DFT results

Within PBEsol, Cu2InSn in Pmc21, no. 26 is found to have an energy of formation of 0.0 eV/atom.
Within PBEsol, PdPtNi4B2 in Amm2, no. 38 (ε_biax = +1.6% in the (001) plane, all other strains zero) is found to have a density of states within about 0.2 eV of the Fermi level of 0.693 states/eV per atom, an energy relative to the unstrained cell of 8.479 meV/atom and a mean in-plane stress, positive in tension of 7.931 GPa.
Pd7Tl in Fm-3m, no. 225 was studied in r2SCAN+D3(BJ), where its volume equals 15 Å³/atom.
Within PET-OMat-S (machine-learned potential), NbMoAs4 in P2/m, no. 10 (sheared by +2.25% between the [010] and [001] axes) is found to have an energy relative to the unstrained cell of 3.093 meV/atom and a shear stress of 2.457 GPa.